Computed values

We ran HISS on a missing Si atom near the SiO2/4H-SiC(11-20) interface (interface 1, site 0.7 Å inside 4H-SiC, with 3 C and 1 O nearest neighbours bonded) (remark: one site in one model; a metastable level in HSE06; the defect moves or rebonds away from this site; includes a wider rearrangement of the stack; the same calculation in HSE06 missed its lab check) and found that its position of the +1/0 charge transition level relative to the valence-band maximum of 4H-SiC is 3.57 eV.
When a near-interfacial H_i defect in the Al2O3-on-4H-SiC(0001) structure (3.8 Å into the amorphous Al2O3 from interface 2, the C face, (000-1), of 4H-SiC against Al2O3, bonded to 2 O at charge +1, bonded to 1 O at charge -1) is calculated with DFT (r2SCAN) (remark: one site in one model; includes a wider rearrangement of the stack; involves a charge that breaks a bond of the interface's own; the H stays a proton, with its electrons on the stack's own atoms; the same calculation in HSE06 missed its lab check), the position of the +1/-1 charge transition level relative to the valence-band maximum of 4H-SiC is 0.47 eV.